Calculations on Pb on the Ga site (5-fold site) in Al₄Ga₃CuBa₂ (C222) (1 of 9 replaced) with r2SCAN+SOC yield a density of states within about 0.4 eV of the Fermi level of 0.323 states/eV per atom. Calculations on a neutral vacancy on the O sublattice (next to 2 Ti) in IrTi₂CaO₈ (Cmmm) (24-site supercell) with rev-vdW-DF2 yield a density of states within about 0.4 eV of the Fermi level of 0.416 states/eV per atom. With PBEsol, we obtain for a neutral Pt antisite on the Sn site (9-fold site) in Sn₃PtBa (I4mm) (25-site supercell) a density of states within about 0.4 eV of the Fermi level of 0.386 states/eV per atom. With HSE03, we obtain for Ga on the Pt site in AgPt₂Zr (I4/mmm) (1 of 16 replaced) a density of states within about 0.4 eV of the Fermi level of 0.311 states/eV per atom. With BLYP, we obtain for AlGa₈Pd₆ (R3̄) a density of states within about 0.4 eV of the Fermi level of 0.255 states/eV per atom. With rev-vdW-DF2, we obtain for a neutral vacancy on the Hf sublattice (site 3 of 4) in Hf₄S₃Se₃Te₂ (P3m1) (36-site supercell) a density of states within about 0.4 eV of the Fermi level of 0.155 states/eV per atom. With HSEsol, we obtain for Cu₉Ag (P4/m) a density of states within about 0.4 eV of the Fermi level of 0.222 states/eV per atom. Calculations on Sc₈As₃PTe₃ (R3̄m) with HSE06 yield a density of states within about 0.4 eV of the Fermi level of 0.423 states/eV per atom. Calculations on Ga on the Ge site in Sr₂GeAsSb (P1̄) (1 of 6 replaced) with PBEsol yield a density of states within about 0.4 eV of the Fermi level of 0.200 states/eV per atom. With LDA, we obtain for CuScMg₂ (P4mm) a density of states within about 0.4 eV of the Fermi level of 0.703 states/eV per atom. Calculations on a neutral Sr antisite on the Ba site in CuSr₂Ba (R3m) (28-site supercell) with r2SCAN+rVV10 yield a density of states within about 0.4 eV of the Fermi level of 1.001 states/eV per atom. Calculations on Ir on the Co site in Co₃SrGe₂ (P6/mmm) (1 of 18 replaced) with HSE06 yield a density of states within about 0.4 eV of the Fermi level of 0.321 states/eV per atom.